Calculated properties

## Al3Ta [I4/mmm, tetragonal], Ta_Al antisite paired with an Al interstitial, lowest-energy configuration found, D0_22 structure
RPBE + dilute-defect thermodynamics with r²SCAN vibrations results
remark: not checked against measurements
log10 of the equilibrium defect concentration per lattice site at 400 °C in the stoichiometric crystal: -36.7
base-10 logarithm of the equilibrium number of defects per lattice site at 400 °C in off-stoichiometric material with 0.2 at.% excess aluminum: -42.2
base-10 logarithm of the equilibrium number of defects per lattice site at 400 °C in off-stoichiometric material with 0.2 at.% excess tantalum: -32.5

## Pt2Al3 [P-3m1], Al on Pt's site
r²SCAN + dilute-defect thermodynamics with r²SCAN vibrations results
remark: not checked against measurements
log10 of the equilibrium defect concentration per lattice site at 400 °C in the stoichiometric crystal: -13.4
base-10 logarithm of the equilibrium number of defects per lattice site at 400 °C in off-stoichiometric material with 0.2 at.% excess aluminum: -2.7
base-10 logarithm of the equilibrium number of defects per lattice site at 400 °C in off-stoichiometric material with 0.2 at.% excess platinum: -27.1

## RuAl [Pm-3m], Ru on Al's site
r²SCAN + dilute-defect thermodynamics with r²SCAN vibrations results
remark: not checked against measurements; uses lower magnetic states in which it wasn't relaxed
log10 of the equilibrium defect concentration per lattice site at 400 °C in the stoichiometric crystal: -6.7
base-10 logarithm of the equilibrium number of defects per lattice site at 400 °C in off-stoichiometric material with 0.2 at.% excess aluminum: -10.6
base-10 logarithm of the equilibrium number of defects per lattice site at 400 °C in off-stoichiometric material with 0.2 at.% excess ruthenium: -2.7

## CuAl [C2/m, monoclinic], point defect Cu_Al, mult. 4, site sym. m, lowest such form obtained, beta = 125°
PBEsol + dilute-defect thermodynamics with r²SCAN vibrations results
remark: not checked against measurements
log10 of the equilibrium defect concentration per lattice site at 400 °C in the stoichiometric crystal: -6.1
base-10 logarithm of the equilibrium number of defects per lattice site at 400 °C in off-stoichiometric material with 0.2 at.% excess aluminum: -7.3
base-10 logarithm of the equilibrium number of defects per lattice site at 400 °C in off-stoichiometric material with 0.2 at.% excess copper: -5.1